Calculated properties

PET-OMat-S (machine-learned potential) run on Lu-Hf-Pd compound Lu3HfPd4 (Cm, monoclinic) (remark: without LO-TO splitting) finished: highest-frequency Γ mode without LO–TO splitting = 154 cm-1
MACE-MPA-0 (machine-learned potential) run on AgBaO4P (I-4, tetragonal) (remark: without LO-TO splitting) finished: highest-frequency Γ mode without LO–TO splitting = 931 cm-1
MACE-MPA-0 (machine-learned potential) run on Pd2AuSbSn (P3m1) (remark: without LO-TO splitting) finished: highest-frequency Γ mode without LO–TO splitting = 176 cm-1
DFT-LDA run on CGe3Pb2 (Cm, monoclinic) (remark: without LO-TO splitting) finished: highest-frequency Γ mode without LO–TO splitting = 618 cm-1